Within RPBE, the (Ti_Mo + C_S) complex in molybdenite (MoS2) (#194) (2H polytype, at the measured lattice, charge -1, Cs symmetry, local vibrational mode: the 2nd highest of 3) is found to have an ω_harm of 613 cm-1.